DFT results

| Compound | Symmetry | Case | Theory | Remark | Result |
|---|---|---|---|---|---|
| h-BN | P6_3/mmc | +2% uniaxial strain along [1-100], other dimensions held | rev-vdW-DF2 | doubtful | hole mass (harmonic mean over directions) 0.959 m_e |
| Ge1 Os4 Si3 | R3 | - | mBJ | - | computed band gap 0.53 eV |
| In4 S1 Se2 Te1 | P3m1 | - | PBE+D3(BJ) | without LO-TO splitting | top optical phonon 245 cm-1 |
| MoPt | P-6m2 | -2% biaxial strain in the (0001) plane | MEAM (force field) | - | lowest optical phonon at the zone centre (negative if imaginary) 85.80 cm⁻¹ |
| Ag1 O2 Y1 | P6_3/mmc | -0.5% biaxial strain in the (11-20) plane | GGA-PBEsol | - | energy relative to the unstrained cell 0.703 meV/atom; mean in-plane stress, positive in tension -1.241 GPa |
| Ge1 Li8 O8 Ti1 | Amm2 | on the lattice of Li8SiGeO8 | GGA-PBE | - | mean electron mass 1.14 m_e |
| Mo1 Te4 W1 | - | two-dimensional crystal | PW91 | - | work function 4.38 eV |
| Ag1 In1 O1 | C2/m | - | GGA-PBEsol | - | volume 17.9 Å³/atom |